Calculations on a sheet of HfSe2 with HSE06@PBE yield a valence band maximum below the vacuum level of 5.8 eV.